- As1 Cu2 K4 Sb1 in Amm2, No. 38, neutral K interstitial, 32-atom simulation cell: r²SCAN+D3(BJ)-ATM calculated width of the largest electronic gap close to EF 1.058 eV, calculated E_gap (HOMO-LUMO) 0.000 eV
- MgCu2SiS2Se2 in C2: DD-RSH-CAM calculated width of the largest electronic gap close to EF 3.114 eV, calculated E_gap (HOMO-LUMO) 3.114 eV